First-principles data

AlZr$_{2}$Ag [#123] was studied in GGA-PBEsol, where its atomic volume equals 18.8 A^3/atom. BaHAt [#129] was studied in GGA-PBEsol, where its atomic volume equals 28.9 A^3/atom. Within HSE, Al$_{2}$In$_{2}$PAs$_{3}$ [#25] is found to have an atomic volume of 24.8 A^3/atom. TaSnSe2 [P-6m2] was studied in LAK, where its atomic volume equals 25.1 A^3/atom. Within OFR2, AlGa$_{3}$P$_{3}$N [#25] is found to have an atomic volume of 17.3 A^3/atom. Within DFT-LDA, PbTiMg$_{2}$ [#12] is found to have an atomic volume of 19.7 A^3/atom. Within r2SCAN+rVV10, HfTiSe2Te2 [Pm] (+1% biaxial strain in the (100) plane) is found to have an atomic volume of 26.8 A^3/atom. Within DFT-LDA, Pd$_{2}$Nb [#71] (at 4 GPa) is found to have an atomic volume of 14.7 A^3/atom. Pd2AuAl [P4/mmm] was studied in HSE, where its atomic volume equals 15.1 A^3/atom. Within SevenNet-0+D3(BJ) (machine-learned potential), GaIn$_{3}$Se$_{3}$S [#8] (+1% uniaxial strain along [001]) is found to have an atomic volume of 27.6 A^3/atom. TiW$_{3}$C$_{4}$ [#35] was studied in HSE, where its atomic volume equals 10.3 A^3/atom. CdAlGaSe3Te [P1] (+3% biaxial strain in the (100) plane) was studied in DFT-LDA, where its atomic volume equals 27.1 A^3/atom.